crystal; space group; method; result
VFe6Al5; C2/m; DFT-r2SCAN; "stiffness matrix element C11 230 GPa; stiffness matrix element C12 60.4 GPa; stiffness matrix element C13 14.9 GPa; stiffness matrix element C22 230 GPa; stiffness matrix element C23 76.9 GPa; stiffness matrix element C33 235 GPa"
Ti₇As₂S₂; Imm2; DFT-r2SCAN; mean imaginary dielectric constant ε₂ due to interband transitions at wavelengths of 800 to 2500 nm 45
Sc₂NbPd₉; P4/mmm; DFT-r2SCAN; "λ at the reflectance dip 530 nm; reflectivity at the dip 57 %"
CsGeIBr₂; P4/mmm; r2SCAN+rVV10; "convex hull distance ΔE_hull 20 meV/atom; cohesive energy (E_coh) 2.97 eV atom⁻¹; D_calc 4.59 g/cm3; formation energy with SOC -1.111 eV atom⁻¹"
Li₃AsO₄; Pmn2₁; DFT-r2SCAN; "stiffness matrix element C11 127 GPa; stiffness matrix element C12 52.1 GPa; stiffness matrix element C13 39.9 GPa; stiffness matrix element C22 127 GPa; stiffness matrix element C23 37.1 GPa; stiffness matrix element C33 129 GPa"
Ba₃Ir₃In; Cmcm; DFT-r2SCAN; theoretical band gap in the presence of spin-orbit coupling 0.00 eV
K₂CePa₂Se₆; C2/m; r2SCAN+rVV10; volume 32.8 Å³ per atom
NbRh₂Pd; P4/mmm; DFT-r2SCAN; volume 14.7 Å³ per atom
AgPb₅Br₁₂; C2/m; DFT-HSE06; "magnitude of the largest Ag magnetic moment within atomic spheres 0.33 Bohr magnetons; magnitude of the largest Br magnetic moment within atomic spheres 0.13 Bohr magnetons"
La4YAu5; P4/mmm; DFT-r2SCAN; DOS(EF) 0.72 per eV per atom
Sc2ZrRu3; P-3m1; DFT-r2SCAN; "unscreened free-electron (Drude) plasma energy 6.36 eV; smallest eigenvalue of the unscreened plasma frequency tensor 6.22 eV; lowest volume plasmon energy Ep 11.58 eV; solar energy absorption of an opaque layer 43 %; T_vis of a 10 nm film 25 %; width of the hyperbolic region 0.00 eV"
Cs₄ZnGe₂O₇; P1̄; DFT-r2SCAN; ΔE(VB1–VB2) 0.51 eV
VP₄; C2/c; DFT-r2SCAN; "first-neighbor distance r(P–P) 2.19 angstrom; dNN(V–P) 2.42 angstrom"
Ba₂Mg₆AgGa; R3̄m; DFT-r2SCAN; "absorption cross section per unit volume of a small sphere in water from 400 to 700 nm 18 μm²/μm³; absorption cross section per unit volume of a small sphere in water from 700 to 1350 nm 4.6 μm²/μm³"
SrO₂; C2/c; DFT-r2SCAN; "stiffness matrix element C44 44.0 GPa; stiffness matrix element C55 29.7 GPa; stiffness matrix element C66 20.3 GPa; stiffness matrix element C15 -10.5 GPa; stiffness matrix element C25 -16.6 GPa; stiffness matrix element C35 -2.6 GPa"
ordered Hf₀.₅Zr₀.₅Rh; Cmcm; DFT-r2SCAN; "dNN(Hf–Rh) 2.68 angstrom; dNN(Zr–Rh) 2.71 angstrom"
CuMgPt2O6; Cmmm; DFT-r2SCAN; "dNN(Cu–O) 1.89 angstrom; dNN(Pt–O) 2.01 angstrom; dNN(Mg–O) 2.13 angstrom"
TaMn₁₂; Fmm2; DFT-r2SCAN; volume 13.8 Å³ per atom
La₂OSe₂; Ibam; r2SCAN with spin–orbit coupling; "valence-band spin splitting Δv 0.00 meV; coefficient α of the SOC-induced valence-band spin splitting 0.00 eV Å; conduction-electron spin splitting 0.00 meV; conduction-band spin-splitting coefficient α 0.00 eV Å"
MgZrIn2; P4/mmm; DFT-r2SCAN; "interband ε2 at 0.5 eV 16; interband ε2 at 0.75 eV 18; interband ε2 at 1 eV 17; interband ε2 at 1.25 eV 15; interband ε2 at 1.5 eV 18; interband ε2 at 2 eV 23"
CaMnCmTiO₆; Pc; r2SCAN+U; "Mn-site μ_spin magnitude (incl. SOC) 3.28 Bohr magnetons; Cm spin moment magnitude (with SOC) 6.20 Bohr magnetons; total spin moment (SOC included) 2.83 μB per formula unit"
RbKCeCl₆; P3̄1c; DFT-r2SCAN; r²SCAN energy gap without spin-orbit interaction 1.90 eV
ZrNiB₄; Cmmm; DFT-r2SCAN; "electric field gradient Vzz at Zr -0.49 ×10²¹ V/m²; electric field gradient asymmetry η at the zirconium nucleus 0.63; absolute value of eQV_zz/h at the zirconium nucleus 2.07 MHz; maximum zirconium nuclear quadrupole resonance (NQR) frequency 0.583 MHz; electric field gradient Vzz at Ni 3.33 ×10²¹ V/m²; electric field gradient asymmetry η at the nickel nucleus 0.13"
Na2MnPa2Se6; C2/m; r2SCAN+rVV10; "occupation n_3d per Mn atom 5.3; centre of gravity of the occupied Mn 3d states with respect to the top of the valence band -3.90 eV; occupation n_6d per Pa atom 2.4; occupation n_5f per Pa atom 1.8; centre of gravity of the occupied Pa 5f states with respect to the top of the valence band -1.06 eV; occupation n_4p per Se atom 4.7"